| formula | space group | functional | result | measured |
|---|---|---|---|---|
| hexagonal LaIr3Ge2 | P6/mmm | r2SCAN | density 13.46 g/cm³; energy above competing phases 0 meV/atom; cohesive energy 6.23 eV/atom; states at Fermi level 0.22 per eV per atom | - |
| monoclinic Na3LaBr6 | C2 | r2SCAN+rVV10 | density 3.62 g/cm³; energy above competing phases 52 meV/atom; cohesive energy 3.60 eV/atom | - |
| monoclinic AgP2 | P21/c | PBE | density 4.87 g/cm³; energy above competing phases 12 meV/atom; cohesive energy 3.20 eV/atom | density 5.01 g/cm³ |
| tetragonal CuCoF6 | I4/m | r2SCAN+U | density 3.86 g/cm³; energy above competing phases 18 meV/atom | - |